Calculated properties

We ran r²SCAN+D3(BJ)-ATM on the bismuth gallium fluoride BiGaF₆ in R-3 (remark: without LO-TO splitting) and found that its maximum zone-center phonon frequency (no LO-TO splitting) is 582 cm-1.

When SnC5Si2 in I-4 is calculated with GFN1-xTB (tight binding) (remark: without LO-TO splitting), the maximum zone-center phonon frequency (no LO-TO splitting) is 950 cm-1.

We ran r2SCAN on the barium strontium magnesium arsenide BaSrMgAs₂ in Cmc2₁ (remark: without LO-TO splitting) and found that its maximum zone-center phonon frequency (no LO-TO splitting) is 270 cm-1.

We ran PET-MAD-S 1.6 (machine-learned potential) on the Sc-Ni-Au compound ScNi₄Au in F-43m (uniaxial [111] strain of +3.6%) (remark: without LO-TO splitting) and found that its maximum zone-center phonon frequency (no LO-TO splitting) is 361 cm-1.

When B₂NP in P3m1 (+1% equibiaxial strain in (10-10)) is calculated with GFN1-xTB (tight binding) (remark: without LO-TO splitting), the maximum zone-center phonon frequency (no LO-TO splitting) is 914 cm-1.

When the potassium titanium fluoride KTiF₅ in Immm (lattice parameters set to KZrF₅ values) is calculated with r2SCAN (remark: without LO-TO splitting), the maximum zone-center phonon frequency (no LO-TO splitting) is 649 cm-1.

When the V-Au compound VAu in Pmma is calculated with LDA (remark: without LO-TO splitting), the maximum zone-center phonon frequency (no LO-TO splitting) is 255 cm-1.

We ran HSE06 on the Co-Fe compound CoFe₇ in Fm-3m (remark: doubtful; without LO-TO splitting) and found that its maximum zone-center phonon frequency (no LO-TO splitting) is 313 cm-1.